DFT results

Compound & Space group & System & Functional & Remark & Formation energy [eV per atom] \\
\hline
Cd$_{4}$Ir & Ccce, orthorhombic & - & HSE06 & doubtful: it includes the strain energy of another functional's geometry & 0.17 \\
CuRhZr$_{4}$ & Cmmm, orthorhombic & - & r2SCAN & - & -0.38 \\
PtRh$_{3}$ & I4/mmm, tetragonal & - & LDA & doubtful: it includes the strain energy of another functional's geometry & 0.01 \\
GeNiPd & P4/nmm, tetragonal & - & r2SCAN & - & -0.45 \\
PtSiTi & Pnma, orthorhombic & - & PBEsol & - & -1.08 \\
Ni$_{8}$VW & Pmmn, orthorhombic & superlattice with a 2 + 2 repeat & PBEsol & - & -0.08 \\
Co$_{2}$Nb$_{3}$Ni$_{2}$Ta & I4mm, tetragonal & superlattice with a 1 + 1 repeat & PBEsol & - & -0.12 \\
Pt$_{2}$Sc$_{3}$ & P$\bar{3}$m1, trigonal & - & PBEsol & - & -1.04 \\
HLi$_{2}$PPb & Cmcm, orthorhombic & - & r2SCAN & - & -0.30 \\
NbS$_{4}$Ta & P3m1, trigonal & superlattice with a 4 + 4 repeat & HSE06+D3(BJ) & - & -1.27 \\
AlCa$_{2}$La$_{2}$Zn$_{2}$ & R$\bar{3}$m, rhombohedral & superlattice with a 2 + 2 repeat & r2SCAN & - & -0.17 \\
V2InC & P63/mmc & - & BEEF-vdW & - & -0.34 \\